When NiCu$_{2}$Al in F$\bar{4}$3m is calculated with EAM (force field), the minimum optical phonon frequency ω$_{min}$ at the Γ point (imaginary modes negative) is 168.9 cm-1. We ran DFT-r2SCAN on α-tungsten carbide (+2.4% [1$\bar{1}$00]/[11$\bar{2}$0] shear strain) and found that its minimum optical phonon frequency ω$_{min}$ at the Γ point (imaginary modes negative) is 568.1 cm-1. When CuAu-I ordered InGaAs2 in P-4m2 (+3% uniaxial strain along [110]) is calculated with PET-OMat-S (machine-learned potential), the minimum optical phonon frequency ω$_{min}$ at the Γ point (imaginary modes negative) is 57.28 cm-1. When FeNi$_{2}$O$_{3}$ in P$\bar{3}$m1 is calculated with SevenNet-l3i5 (machine-learned potential) (remark: not the ground state), the minimum optical phonon frequency ω$_{min}$ at the Γ point (imaginary modes negative) is 142.0 cm-1. When LuAgV$_{4}$O$_{12}$ in P$\bar{1}$ is calculated with DFT-PBEsol, the minimum optical phonon frequency ω$_{min}$ at the Γ point (imaginary modes negative) is 66.33 cm-1. We ran DFT-PBEsol on NiSi2 in Fm-3m (at 12 GPa) and found that its minimum optical phonon frequency ω$_{min}$ at the Γ point (imaginary modes negative) is 352.3 cm-1. When Hf$_{2}$Au in I4/mmm (biaxial ε$_{∥}$ = -0.75%, (001) plane) is calculated with PET-MAD-S 1.6 (machine-learned potential), the minimum optical phonon frequency ω$_{min}$ at the Γ point (imaginary modes negative) is 83.88 cm-1. When ordered In$_{0.5}$Ga$_{0.5}$Se$_{0.25}$Te$_{0.75}$ in Fmm2 (biaxial ε$_{∥}$ = +2.4%, (001) plane) is calculated with PET-OMAD-S (machine-learned potential), the minimum optical phonon frequency ω$_{min}$ at the Γ point (imaginary modes negative) is -25.37 cm-1. We ran DFT-PBEsol on Cd3HgZnTe5 in Cm and found that its minimum optical phonon frequency ω$_{min}$ at the Γ point (imaginary modes negative) is 22.98 cm-1. When Ge3Si in R-3m (+1.5% biaxial strain in the (0001) plane, other dimensions held) is calculated with GFN1-xTB (tight binding), the minimum optical phonon frequency ω$_{min}$ at the Γ point (imaginary modes negative) is 47.05 cm-1. We ran DFT-PBE on PdAs$_{2}$ (palladium diarsenide) in Pa$\bar{3}$ and found that its minimum optical phonon frequency ω$_{min}$ at the Γ point (imaginary modes negative) is 86.72 cm-1. When Ni3Pd in P-6m2 is calculated with EAM (force field), the minimum optical phonon frequency ω$_{min}$ at the Γ point (imaginary modes negative) is 66.94 cm-1. When PtCuAl$_{2}$ in P4/mmm is calculated with DFT-PBE, the minimum optical phonon frequency ω$_{min}$ at the Γ point (imaginary modes negative) is 93.56 cm-1. We ran PET-OMat-S (machine-learned potential) on ErRePt$_{4}$ in F$\bar{4}$3m and found that its minimum optical phonon frequency ω$_{min}$ at the Γ point (imaginary modes negative) is -57.21 cm-1. We ran DFT-PBE on K$_{3}$Cl$_{2}$Br in I4/mmm (+3% uniaxial strain parallel to [110]) and found that its minimum optical phonon frequency ω$_{min}$ at the Γ point (imaginary modes negative) is 40.22 cm-1. We ran SevenNet-0 (machine-learned potential) on MnFePtCo$_{5}$ in Pmmm and found that its minimum optical phonon frequency ω$_{min}$ at the Γ point (imaginary modes negative) is 66.63 cm-1.